Calculated properties

compound  space group  functional  bulk DOS at the Fermi level [states/(eV atom)]
tantalum  Im-3m  PBEsol + non-self-consistent spin-orbit coupling on rescaled r2SCAN geometries  1.30